First-principles data

HfCe3O8 (No. 123)
functional: HSE
theoretical energy band gap: 3.47 eV